- Sc3Co6Cd2In (C2/m): DFT (r2SCAN) (remark: doubtful: the cell and its end members may not have kept one structure) formation energy referenced to the P4/mmm phases of ScCo2In and ScCo2Cd -0.929 meV/atom